Formula	Space group	Case	Functional	Remark	Result
Ta4Nb3N7	P-6m2	C substituting for N (site 4 of 4), 3.57% C	HSE06	doubtful	net μ_spin per cell 0.000 μB; maximum atom-resolved spin moment 0.000 μB
chromium dioxide (CrO2)	Pnma	sulfur-on-oxygen substitution (SO) (site 2 of 2), 12.5% S substitution	M06-SX	doubtful: the k-mesh, or the interpolation on it, may be too coarse	net μ_spin per cell 8.857 μB
AgCdLaP2	P3m1	nickel-on-silver substitution (NiAg), 1 out of 9	SCAN+rVV10	-	net μ_spin per cell 0.999 μB; maximum atom-resolved spin moment 0.594 μB
Cd7S2Te5	R3m	copper-on-cadmium substitution (CuCd) (site 6 of 7), 1 out of 21	PBEsol	doubtful: it relaxed to a cell whose proportions differ from the given one's by over 8%	net μ_spin per cell 0.373 μB; maximum atom-resolved spin moment 0.069 μB
PdS6Ta2	C2/m	iron-on-palladium substitution (FePd), 1 out of 5	HSE06	-	net μ_spin per cell 2.008 μB; maximum atom-resolved spin moment 2.237 μB
cubic hafnium pyrovanadate	Pa-3	silver-on-vanadium substitution (Ag_V), 1 out of 8	r²SCAN+D3(BJ)-ATM	-	net μ_spin per cell 2 μB; maximum atom-resolved spin moment 0.835 μB
open-framework silicon (Si24)	Cmcm	substitutional selenium impurity (SeSi) (site 1 of 3), 1 out of 36	rev-vdW-DF2	doubtful	net μ_spin per cell 0.224 μB; maximum atom-resolved spin moment 0.016 μB
Ba2CuO7Si2	P-421m	chlorine-on-oxygen substitution (ClO) (site 1 of 3), 1 out of 28	r2SCAN	-	net μ_spin per cell 3 μB; maximum atom-resolved spin moment 0.628 μB
Na2LiRhH6	Fm-3m	neutral Na vacancy, 40-atom cell	PBEsol	-	net μ_spin per cell 0.999 μB; maximum atom-resolved spin moment 0.135 μB
HgK2Se4Sn	I-42m	neutral mercury vacancy (VHg), cell size N_atoms = 32	LDA	-	net μ_spin per cell 1.985 μB; maximum atom-resolved spin moment 0.246 μB
P4Sr	P21/c	neutral phosphorus vacancy (VP) (3-fold site), cell size N_atoms = 30	r²SCAN+D3(BJ)-ATM	-	net μ_spin per cell 1 μB; maximum atom-resolved spin moment 0.229 μB
epsilon-InSe	P-6m2	Re substituting for In (site 2 of 2), 1 in 16	LDA	doubtful	net μ_spin per cell 0.000 μB; maximum atom-resolved spin moment 0.000 μB
TaAgS2	P63/mmc	neutral Ta vacancy, 32-atom cell	B3PW91	doubtful	net μ_spin per cell 1 μB
S6SnTiZr	P3m1	neutral hydrogen interstitial (H_i), cell size N_atoms = 36	B3PW91	doubtful	net μ_spin per cell 0.500 μB; maximum atom-resolved spin moment 0.092 μB
ullmannite-type IrSbSe	-	iron-on-iridium substitution (FeIr), 1 out of 8	r2SCAN	-	net μ_spin per cell 1 μB; maximum atom-resolved spin moment 1.541 μB
AsGa2InN2	P3m1	neutral gallium vacancy (VGa) (next to 4 N), cell size N_atoms = 48	rMS-RPBEl	doubtful	net μ_spin per cell 0.999 μB
chalcopyrite silver indium sulfide	I-42d	rhodium-on-indium substitution (RhIn), 1 out of 8	LDA	doubtful: the moment doesn't fit the electron count, so bands are partly filled on this k-mesh	net μ_spin per cell 0.815 μB; maximum atom-resolved spin moment 0.397 μB
Ag2Al2S3Se	C2	phosphorus-on-sulfur substitution (PS) (site 1 of 2), 1 out of 12	PBEsol	-	net μ_spin per cell 1 μB; maximum atom-resolved spin moment 0.235 μB
NaBC	P-6m2	Ge substituting for B, 1 in 12	r2SCAN	doubtful	net μ_spin per cell 0.185 μB; maximum atom-resolved spin moment 0.009 μB
Br6CsMnSc	P312	chlorine-on-bromine substitution (ClBr), 16.7% Cl substitution	PBEsol	-	net μ_spin per cell 5 μB; maximum atom-resolved spin moment 4.408 μB
AuCoO2	R-3m	neutral cobalt vacancy (VCo), cell size N_atoms = 28	PBEsol	-	net μ_spin per cell 3 μB; maximum atom-resolved spin moment 0.301 μB
theta-alumina	-	niobium-on-aluminum substitution (NbAl) (6-fold site), 1 out of 12	r2SCAN	-	net μ_spin per cell 2 μB
F3KOTe	P21	antimony-on-tellurium substitution (SbTe), 1 out of 4	r2SCAN	-	net μ_spin per cell 1 μB; maximum atom-resolved spin moment 0.202 μB
HgMnO3	R-3	neutral oxygen vacancy (VO), cell size N_atoms = 40	r2SCAN	-	net μ_spin per cell 0.000 μB; maximum atom-resolved spin moment 2.673 μB
tetragonal scheelite BiVO4	I41/a	Cr substituting for V, 1 in 4	PBEsol	doubtful: the cell isn't fully relaxed	net μ_spin per cell 1 μB; maximum atom-resolved spin moment 0.720 μB
HfTiSi2O8	Pm	Er substituting for Hf, 1 in 4	PBEsol	doubtful	net μ_spin per cell 3.822 μB; maximum atom-resolved spin moment 3.038 μB
Ag3Co2CuSn2	R-3m	neutral cobalt vacancy (VCo), cell size N_atoms = 32	r2SCAN	doubtful	net μ_spin per cell 10.14 μB
ordered Mg0.2Cd0.8S	Cm	chlorine-on-sulfur substitution (ClS) (site 2 of 5), 1 out of 15	HSE06	doubtful	net μ_spin per cell 0.000 μB; maximum atom-resolved spin moment 0.000 μB
F5FeH2K2O	C2/c	cesium-on-potassium substitution (CsK), 1 out of 8	r2SCAN	-	net μ_spin per cell 20 μB; maximum atom-resolved spin moment 4.147 μB
cubic double perovskite strontium aluminum tantalate	-	lead-on-tantalum substitution (PbTa), 1 out of 4	r2SCAN	doubtful	net μ_spin per cell 0.305 μB; maximum atom-resolved spin moment 0.025 μB
Ni2SiO4	Fd-3m	C substituting for O, 3.12% C	HLE17	-	net μ_spin per cell 30 μB; maximum atom-resolved spin moment 1.601 μB
Pb8SSe6Te	Cmmm	antimony-on-selenium substitution (SbSe) (site 2 of 2), 1 out of 12	AM05	doubtful	net μ_spin per cell 0.001 μB; maximum atom-resolved spin moment 0.000 μB